We ran r2SCAN on MoRh₂W in Pmm2 and found that its volume-normalised absorption cross-section of a small spherical particle in water over 400–700 nm is 7.4 μm²/μm³ and its volume-normalised absorption cross-section of a small spherical particle in water over 700–1350 nm is 4.3 μm²/μm³. We ran r2SCAN on LaMgP₂Pt₂ in P3̄m1 and found that its volume-normalised absorption cross-section of a small spherical particle in water over 400–700 nm is 17 μm²/μm³ and its volume-normalised absorption cross-section of a small spherical particle in water over 700–1350 nm is 8.9 μm²/μm³. When Nb3Cr8Al in R3m is calculated with r2SCAN, the volume-normalised absorption cross-section of a small spherical particle in water over 400–700 nm is 8.2 μm²/μm³ and the volume-normalised absorption cross-section of a small spherical particle in water over 700–1350 nm is 2.8 μm²/μm³. When InLa₂MgN in P4/mmm is calculated with r2SCAN, the volume-normalised absorption cross-section of a small spherical particle in water over 400–700 nm is 19 μm²/μm³ and the volume-normalised absorption cross-section of a small spherical particle in water over 700–1350 nm is 6.0 μm²/μm³. When Ba4PtGa3 in Pmm2 is calculated with r2SCAN, the volume-normalised absorption cross-section of a small spherical particle in water over 400–700 nm is 23 μm²/μm³ and the volume-normalised absorption cross-section of a small spherical particle in water over 700–1350 nm is 7.5 μm²/μm³. When AsPt₈Y₂ in Amm2 is calculated with r2SCAN, the volume-normalised absorption cross-section of a small spherical particle in water over 400–700 nm is 16 μm²/μm³ and the volume-normalised absorption cross-section of a small spherical particle in water over 700–1350 nm is 3.9 μm²/μm³. We ran r2SCAN on Ir₂SnTi in I4/mmm and found that its volume-normalised absorption cross-section of a small spherical particle in water over 400–700 nm is 6.6 μm²/μm³ and its volume-normalised absorption cross-section of a small spherical particle in water over 700–1350 nm is 3.3 μm²/μm³. When Sc2GeTe in R-3m is calculated with r2SCAN, the volume-normalised absorption cross-section of a small spherical particle in water over 400–700 nm is 14 μm²/μm³ and the volume-normalised absorption cross-section of a small spherical particle in water over 700–1350 nm is 4.4 μm²/μm³. When ZnGa3Al2 in P-1 is calculated with r2SCAN, the volume-normalised absorption cross-section of a small spherical particle in water over 400–700 nm is 3.3 μm²/μm³ and the volume-normalised absorption cross-section of a small spherical particle in water over 700–1350 nm is 1.0 μm²/μm³. We ran r2SCAN on Cu₂Ga₃NiScZr₂ in Amm2 and found that its volume-normalised absorption cross-section of a small spherical particle in water over 400–700 nm is 14 μm²/μm³ and its volume-normalised absorption cross-section of a small spherical particle in water over 700–1350 nm is 5.3 μm²/μm³. When Ge₄YZr in Amm2 is calculated with r2SCAN, the volume-normalised absorption cross-section of a small spherical particle in water over 400–700 nm is 13 μm²/μm³ and the volume-normalised absorption cross-section of a small spherical particle in water over 700–1350 nm is 4.2 μm²/μm³. We ran r2SCAN on Cu₃Ni₄Si in I4/mmm and found that its volume-normalised absorption cross-section of a small spherical particle in water over 400–700 nm is 21 μm²/μm³ and its volume-normalised absorption cross-section of a small spherical particle in water over 700–1350 nm is 4.4 μm²/μm³. When Ca₂HfSb₄Sc in P2/m is calculated with r²SCAN+rVV10, the volume-normalised absorption cross-section of a small spherical particle in water over 400–700 nm is 17 μm²/μm³ and the volume-normalised absorption cross-section of a small spherical particle in water over 700–1350 nm is 7.0 μm²/μm³. We ran r2SCAN on Al₆TiV in P4/mmm and found that its volume-normalised absorption cross-section of a small spherical particle in water over 400–700 nm is 13 μm²/μm³ and its volume-normalised absorption cross-section of a small spherical particle in water over 700–1350 nm is 6.0 μm²/μm³. When ScZrZn6 in Amm2 is calculated with r2SCAN, the volume-normalised absorption cross-section of a small spherical particle in water over 400–700 nm is 18 μm²/μm³ and the volume-normalised absorption cross-section of a small spherical particle in water over 700–1350 nm is 5.2 μm²/μm³. When Mg6InGa in P4/mmm is calculated with r2SCAN, the volume-normalised absorption cross-section of a small spherical particle in water over 400–700 nm is 7.7 μm²/μm³ and the volume-normalised absorption cross-section of a small spherical particle in water over 700–1350 nm is 1.9 μm²/μm³. We ran r2SCAN on AgSiY₂ in Amm2 and found that its volume-normalised absorption cross-section of a small spherical particle in water over 400–700 nm is 22 μm²/μm³ and its volume-normalised absorption cross-section of a small spherical particle in water over 700–1350 nm is 6.7 μm²/μm³. We ran r²SCAN+rVV10 on AsBaCa in I4/mmm and found that its volume-normalised absorption cross-section of a small spherical particle in water over 400–700 nm is 8.0 μm²/μm³ and its volume-normalised absorption cross-section of a small spherical particle in water over 700–1350 nm is 3.8 μm²/μm³. We ran r²SCAN+rVV10 on rock-salt LaS and found that its volume-normalised absorption cross-section of a small spherical particle in water over 400–700 nm is 48 μm²/μm³ and its volume-normalised absorption cross-section of a small spherical particle in water over 700–1350 nm is 9.7 μm²/μm³. When Co₂GaMo in Fm3̄m is calculated with r2SCAN, the volume-normalised absorption cross-section of a small spherical particle in water over 400–700 nm is 5.8 μm²/μm³ and the volume-normalised absorption cross-section of a small spherical particle in water over 700–1350 nm is 2.0 μm²/μm³. We ran r2SCAN on AlAu₃Bi₂ in Pm and found that its volume-normalised absorption cross-section of a small spherical particle in water over 400–700 nm is 9.4 μm²/μm³ and its volume-normalised absorption cross-section of a small spherical particle in water over 700–1350 nm is 2.9 μm²/μm³. When Ge₃Zr₅ in I4/mcm is calculated with r2SCAN, the volume-normalised absorption cross-section of a small spherical particle in water over 400–700 nm is 14 μm²/μm³ and the volume-normalised absorption cross-section of a small spherical particle in water over 700–1350 nm is 6.5 μm²/μm³. We ran r2SCAN on Cu₇Si₂ in P3̄m1 and found that its volume-normalised absorption cross-section of a small spherical particle in water over 400–700 nm is 20 μm²/μm³ and its volume-normalised absorption cross-section of a small spherical particle in water over 700–1350 nm is 4.1 μm²/μm³. We ran r2SCAN on B₂RuY in Pnma and found that its volume-normalised absorption cross-section of a small spherical particle in water over 400–700 nm is 13 μm²/μm³ and its volume-normalised absorption cross-section of a small spherical particle in water over 700–1350 nm is 4.5 μm²/μm³.